When delafossite SmCuO2 is calculated with HSE12s, the magnetization M is 1.25 μ_B/atom.

When Na2US3(010) [C2/m] (film thickness 5.9 Å) is calculated with HISS, the magnetization M is 0.33 μ_B/atom.